Computed values

Calculations on a neutral Zr monovacancy in a sheet of ZrTe (zirconium-rich, 36 atoms/cell) with r2SCAN+D3(BJ)-ATM (remark: doubtful: it includes the strain energy of another functional's geometry) yield an E<sub>form</sub> of 0.94 eV.
Calculations on a neutral Fe monovacancy in Cr<sub>2</sub>FeRhN [P4/mmm, #123] (30-atom supercell, elemental reference states) with r²SCAN (remark: doubtful) yield an E<sub>form</sub> of 1.09 eV.
With r²SCAN, we obtain for a neutral Cu monovacancy (next to 4 Cu and 8 Pt) in Pt<sub>4</sub>Cu<sub>3</sub>Sn [I4/mmm, #139] (32-atom supercell, elemental reference states) an E<sub>form</sub> of 1.31 eV.
With GGA-PBEsol, we obtain for a neutral Ga monovacancy (site 3 of 5) in InGa<sub>5</sub>AlSb<sub>7</sub> [Cm, #8] (42-atom supercell, elemental reference states) an E<sub>form</sub> of 2.00 eV.